Calculated properties

MgNiO3 (R-3) was studied in DFT (PBEsol) (remark: doubtful), where its direction-averaged optical dielectric constant equals 9.383 and its polarization-averaged long-wavelength refractive index equals 3.063.

Within HLE16, CaMgN12 (F222) is found to have a direction-averaged optical dielectric constant of 2.816 and a polarization-averaged long-wavelength refractive index of 1.678.